First-principles data

LaSn3 on an InAs(001) substrate by r2SCAN with HSE06 band edges (remark: this method failed its lab check) => electron barrier -0.83 eV, hole barrier 1.08 eV
orthorhombic CrB(010) on top of perovskite SrBiO3(010) by r2SCAN+rVV10 => shortest distance across 1.69 Å, interface dipole -0.18 eV